{"compound": "amorphous Si3N4 with 4.3 NH2 and 4.3 NH per nm²", "system": "MoO2Cl2 adsorbed on a full inhibitor layer of pinacolborane (bound by HBpin + H* → BC6H12O2* + H2; 1.7 per nm²), 1.16 nm² cell", "method": "rev-vdW-DF2//r2SCAN+rVV10", "remark": "not checked against measurements; one patch of a glass that a learned potential made; the slab has a lower form", "molecular adsorption energy (negative if bound) [eV]": -0.62}